Task: estimate the r2SCAN meta-GGA result for a Ga atom (bonded to 5 O; 2.60 Å from the defect) at interstitial H (charge -1; as a hydroxyl; nearest metals In at 2.6 Å, Ga at 2.6 Å, In at 2.6 Å, Ga at 2.9 Å and Ga at 3.3 Å) in amorphous 1:2:1 indium-gallium-zinc oxide (remark: such values missed their lab check; a learned potential made the glass; metals trap two of the electrons, and in HSE06 such forms are almost never as stable as charge +1; includes a lasting rearrangement of the glass).
Answer: quadrupole coupling C_Q of ⁷¹Ga -12.0 MHz and field-gradient asymmetry η 0.27

Task: estimate the rev-vdW-DF2 result for the reaction NH3* + Cl* → NH2* + HCl* on Si-terminated C54-TiSi2(111).
Answer: N-H distance in the transition state (breaking bond) 1.67 Å, H-Cl distance in the transition state (forming bond) 1.38 Å, magnitude of the transition state's imaginary frequency (rigid slab) 164 cm-1, net Bader charge on the adsorbate in the transition state -0.76 e and zero-point correction to the forward barrier -0.15 eV

Task: estimate the HSE06 hybrid DFT result for B on Y's site in rhombohedral YOF [R-3m] (remark: this charge state isn't settled).
Answer: distance from the B atom to its nearest neighbour, O (charge +4) 1.35 Å, displacement of the B atom from the lattice site (charge +4) 1.32 Å, distance from the B atom to its nearest neighbour, O (charge +3) 1.42 Å, displacement of the B atom from the lattice site (charge +3) 1.08 Å, distance from the B atom to its nearest neighbour, O (charge +2) 1.45 Å and displacement of the B atom from the lattice site (charge +2) 0.98 Å

Q: What does r2SCAN-D4//ωB97X-D3(BJ) give for the gas-phase dissociation SiI(NMe2)3 → SiI(NMe2)2 + NMe2 (remark: not checked against measurements)?
A: The bond dissociation energy at 0 K is 3.69 eV.

Task: estimate the ωB97M-V//ωB97X-D3(BJ) result for gaseous Mo(C2H5)Cl3.
Answer: ground-state spin multiplicity 3

Q: What does B2GP-PLYP-D3(BJ)//ωB97X-D3(BJ) give for the gas-phase dissociative ionization e⁻ + Ni(MeCp)F → NiF + MeCp⁺ + 2 e⁻ (remark: not checked against measurements; a ground state's spin is unsure)?
A: The thermochemical threshold energy at 0 K is 10.99 eV.

Q: What does B2GP-PLYP-D3(BJ)//ωB97X-D3(BJ) give for the gas-phase dissociation TiCp2Cl → TiCpCl + Cp (remark: not checked against measurements)?
A: The bond dissociation energy at 0 K is 3.82 eV.

Q: What does LAK + Landauer transport give for Zn at the Σ3 (112)[1-10] CTB in BCC Mo (substituting for Mo, 2.74 solute atoms per nm²) (remark: the same calculation in r2SCAN missed its lab check on pure metals' clean boundaries; may not be converged)?
A: The specific resistance added to the clean boundary's is 0.183 fΩ m², the specific resistance is 0.859 fΩ m², the mean electron reflection probability is 49.8 % and the Landauer conductance per area is 0.5793 ×10¹⁵ S/m².

Q: What does HSE06 hybrid DFT give for H on O's site in bixbyite In2O3 [Ia-3] (charge +1) (remark: rough, as an atom is too loosely held to be harmonic)?
A: The stretching force constant between H and In (the nearest In) is 0.8 eV/Å², the stretching force constant between H and In (the 2nd nearest In) is -0.3 eV/Å², the stretching force constant between H and In (the 3rd nearest In) is -0.5 eV/Å² and the stretching force constant between H and In (the 4th nearest In) is -0.9 eV/Å².

Task: estimate the r2SCAN+rVV10 result for polar orthorhombic (Pca21) ZrO2 with Dy on 12.5% of the cation sites and compensating vacancies on 3.12% of the O sites (stress-free, one quasi-random Zr28Dy4O62 cell, single domain, axis 1 the long one and 3 along the polarization as counted from fluorite) (remark: not checked against measurements; a more distorted form of the stress-free polar phase is lower).
Answer: elastic constant C44 70 GPa, elastic constant C55 68 GPa and elastic constant C66 99 GPa

Q: What does LAK on r2SCAN geometries give for an O atom (bonded to 1 In, 1 Ga and 2 Zn at 1.90 to 2.16 Å) in amorphous 3:1:1 indium-gallium-zinc oxide (defect-free, quenched sample 1) (remark: such values missed their lab check; a learned potential made the glass)?
A: The quadrupole coupling C_Q of ¹⁷O is 1.38 MHz.

Task: estimate the HSE06-D3//r2SCAN+rVV10 result for RuCp2 adsorbed on Ge(100)-(2×1), with one Cl on each dimer atom (coverage 0.78 per nm², intact) (remark: not checked against measurements; the gap nearly closes, so it's sensitive to the cell and method).
Answer: adsorption energy (negative if bound) -0.56 eV

Q: What does harmonic transition-state theory on optB88-vdW//rev-vdW-DF2 give for dissociation of adsorbed Al(CH3)2Br into Al(CH3)2* and Br* on Al-terminated Al3Ta(110) (remark: the same calculation in rev-vdW-DF2 missed its lab check on barriers)?
A: The log10 of the forward rate constant in s⁻¹ (200 °C) is 8.2, the log10 of the forward rate constant in s⁻¹ (300 °C) is 8.9, the log10 of the forward rate constant in s⁻¹ (400 °C) is 9.4, the log10 of the backward rate constant in s⁻¹ (300 °C, per site at unit coverages) is 10.8 and the log10 of the reaction probability per collision from the gas (300 °C) is 0.0.

Q: What does r2SCAN+rVV10 give for tetrakis(ethylmethylamido)hafnium adsorbed on clean Ru(0001) surface (1.01 nm² cell) (remark: crowded by its periodic images)?
A: The shortest distance from the molecule's Hf to the surface's Ru is 2.86 Å, the shortest distance from the molecule's N to the surface's Ru is 2.24 Å, the elongation of the molecule's most stretched Hf-N bond on adsorption is 5 % and the net Bader charge of the adsorbed molecule is 0.02 e.

Q: What does PBEsol ΔSCF on HSE06 geometries give for an O atom (bonded to 1 Si at 1.61 Å and 1 Sb at 1.96 Å with an angle of 151°; bonded to the added Sb; 0.1 Å into the amorphous SiO2 from the Si0.75Ge0.25/SiO2 interface at the channel's lower face) at a Si dangling bond (backed by two Ge and one O) with Sb in place of the Si (charge 0; at the Si0.75Ge0.25/SiO2 interface at the channel's lower face) in a stack of HfO2/SiO2 on strained Si0.75Ge0.25(001) lattice-matched in plane to Si (remark: atoms' shifts narrowly missed their lab check; one small model of the interface; the alloy is an ordered stand-in)?
A: The core-level O 1s binding-energy shift (relative to the same atom without the defect) is -0.80 eV, the initial-state part of the O 1s shift (relative to the same atom without the defect) is -0.36 eV and the final-state (screening) part of the O 1s shift (relative to the same atom without the defect) is -0.44 eV.

Q: What does transition-state theory on rev-vdW-DF2//r2SCAN+rVV10 give for the reaction C3H9Si* + H2O → C3H10OSi + H* at a full inhibitor layer of (dimethylamino)trimethylsilane (bound by SiMe3(NMe2) + H* → SiC3H9* + C2H7N; 3.9 per nm²) on amorphous Ta2O5 with 4.7 OH per 100 Å² of surface (1.27 nm² cell, gas at 10 Pa) (remark: r2SCAN+rVV10 missed its lab check on layers' densities and losses; a higher saddle may lie on the way; one patch of a glass that a learned potential made; the loss may only thin the layer; the slab has a lower form; with estimated vibrations)?
A: The log10 of the net rate per site in s⁻¹, ignoring competing reactions (150 °C) is -11.4, the log10 of the net rate per site in s⁻¹, ignoring competing reactions (250 °C) is -9.0, the log10 of the net rate per site in s⁻¹, ignoring competing reactions (350 °C) is -7.3 and the log10 of the net rate per site in s⁻¹, ignoring competing reactions (450 °C) is -6.1.

Task: estimate the transition-state theory on optB88-vdW//r2SCAN+rVV10 result for MoF6 adsorbed on amorphous Si3N4 with 4.3 NH2 and 4.3 NH per nm² (1.16 nm² cell, gas at 10 Pa) (remark: not checked against measurements; one patch of a glass that a learned potential made; the slab has a lower form).
Answer: log10 of the equilibrium fractional coverage by the intact molecule, ignoring reactions (250 °C) -3.7

Q: What does PBEsol on HSE06 geometries give for interstitial H (charge +1; 6.7 Å into the amorphous SiO2 from the interface; nearest its centre are H at 0.0 Å, O at 1.0 Å and O at 2.3 Å) in a stack of monoclinic HfO2(001) on amorphous SiO2 (remark: atoms' shifts narrowly missed their lab check; one small model of the interface)?
A: The initial-state O 1s binding-energy shift caused by the defect (one atom 1.0 Å from the defect's centre) is 3.78 eV, the initial-state O 1s binding-energy shift caused by the defect (one atom 2.3 Å from the defect's centre) is 1.15 eV, the initial-state Si 2p binding-energy shift caused by the defect (one atom 2.3 Å from the defect's centre) is 1.74 eV, the initial-state Si 2p binding-energy shift caused by the defect (one atom 2.4 Å from the defect's centre) is 1.77 eV, the initial-state O 1s binding-energy shift caused by the defect (mean over 2 atoms 2.8 Å from the defect's centre, the lower in value of 2 sorts there) is 1.22 eV and the initial-state O 1s binding-energy shift caused by the defect (one atom 2.8 Å from the defect's centre, the higher in value of 2 sorts there) is 1.30 eV.

Q: What does ωB97M-V/SMD//B3LYP-D4 give for the acid-hydrolytic rupture of the Si–N linkage of Si(NHSiH3)(NH2)2-NH2 (a molecular model of silicon nitride) by H3O⁺ in aqueous media (3 further explicit waters, etchant at 1 mol/L, associative path) (remark: this method missed its lab check; ωB97M-V's Si-N barriers are far below those from measured etch rates)?
A: The Gibbs energy barrier at 25 °C (largest rise from the reactants or any minimum reached first) is 25.0 kJ/mol and the log10 of the Eyring rate per bond in s⁻¹ (25 °C, 1 mol/L of etchant) is 8.4.

Q: What does r2SCAN meta-GGA give for an O atom (bonded to 3 In and 1 Ga; 2.75 Å from the defect) at an O vacancy (charge +2; the missing O was bonded to 3 Ga; nearest metals Ga at 1.7 Å, Ga at 2.1 Å, Ga at 2.7 Å, Ga at 2.7 Å and In at 3.3 Å) in a-InGaZnO4 (cooling rate 3 K/ps) (remark: not checked against measurements; a learned potential made the glass; includes a lasting rearrangement of the glass; without the cell's charged background, about 0.2 eV higher per unit of positive charge; with the core hole its sign may differ)?
A: The initial-state O 1s binding-energy shift (relative to its element's mean in the defect-free film) is 0.63 eV and the initial-state O 1s binding-energy shift (relative to the same atom without the defect) is -0.24 eV.

Q: What does HSE06 on r2SCAN geometries give for GaAs (F-43m) with S on 6.25% of the As sites (1.4×10²¹ cm⁻³) (periodic array of neutral dopants, at the undoped r2SCAN lattice, no spin-orbit coupling) (remark: this method missed its lab check; the sampled k-points may miss some valleys)?
A: The optical effective mass of the electrons is 0.246 m_e and the unscreened plasma energy is 2.78 eV.

Q: What does PBEsol ΔSCF on r2SCAN+rVV10 geometries give for an O atom (in C9H17HfN2O3; bonded to 2 O) of the adsorbed product of the step O-Hf(C5H5)(NMe2)2* + O3 → O-Hf(C5H5)(NMe2)(NMeCH2-OOOH)* (earlier: HfCp(NMe2)3 binds at O-H and loses NMe2 as HNMe2) on OH-terminated m-HfO2(-111) (terminal OH: 2.3 nm⁻², bridging OH: 2.3 nm⁻²) (coverage 0.76 per nm²) (remark: its lab check passed, but had no case like this; the product may have lower forms; less sure, as electrons probably drifted into a level that the hole pulls down)?
A: The core-level O 1s binding energy (from the vacuum level of the adsorbate-free surface, calibrated to one measured line) is 539.88 eV and the core-level O 1s binding-energy shift (relative to the substrate's own line) is 4.54 eV.

Task: estimate the r2SCAN+rVV10//rev-vdW-DF2 result for Ni(EtCp)2 adsorbed on Ni-terminated δ-Ni2Si(100) (axes b < a < c) precovered with 22.9 Ni per nm² (1.57 nm² cell) (remark: the same calculation in rev-vdW-DF2 missed its lab check on clean surfaces; may include the slab's own magnetism).
Answer: adsorption energy (negative if bound) -2.29 eV and change in adsorption energy from the clean surface (positive if weaker) -0.28 eV

Q: What does transition-state theory on HSE06-D3(BJ)//r2SCAN+rVV10 give for (cyclopentadienyl)tris(dimethylamido)hafnium adsorbed on a full inhibitor layer of butyltrihydroxysilane (bound by Si(nBu)(OH)3 + H* → SiC4H11O2* + H2O; 2.8 per nm²), less one molecule per cell, on amorphous SiO2 with 4.1 OH per 100 Å² of surface (1.45 nm² cell, gas at 10 Pa) (remark: not checked against measurements; a better pose may have been missed; one patch of a glass that a learned potential made; the slab has a lower form; with estimated vibrations)?
A: The log10 of the equilibrium fractional coverage by the intact molecule, ignoring reactions (250 °C) is -7.8.